Calculated properties

Task: estimate the DFT-r2SCAN result for tetragonal LaLu₃Co₄Si₄ (space group I4mm, tetragonal).
Answer: enthalpy of formation -0.7 eV/atom

Task: estimate the WC result for trigonal NaBaLaI₆ (space group P3, trigonal).
Answer: enthalpy of formation -1.8 eV/atom

Q: What does DFT-r2SCAN give for monoclinic ScAlPAs (space group Cc, monoclinic)?
A: The enthalpy of formation is -0.9 eV/atom.

Task: estimate the DFT (LDA) result for tetragonal ordered Sc₀.₅In₀.₅N (space group P4/nmm, tetragonal).
Answer: enthalpy of formation -1.1 eV/atom

Q: What does BLYP give for rhombohedral SrLa₂HfO₆ (space group R3, rhombohedral) (remark: doubtful: it includes the strain energy of another functional's geometry)?
A: The enthalpy of formation is -3.5 eV/atom.

Task: estimate the DFT-PBEsol result for trigonal LaMnAsO₆ (space group P312, trigonal).
Answer: enthalpy of formation -2.2 eV/atom

Task: estimate the DFT-PBEsol result for monoclinic ordered BaTe₀.₆S₀.₂Se₀.₂ (space group Cm, monoclinic).
Answer: enthalpy of formation -1.9 eV/atom

Q: What does r²SCAN-L give for hexagonal aluminium monoselenide (AlSe) (space group P6₃/mmc, hexagonal) (remark: doubtful: it includes the strain energy of another functional's geometry)?
A: The enthalpy of formation is -0.4 eV/atom.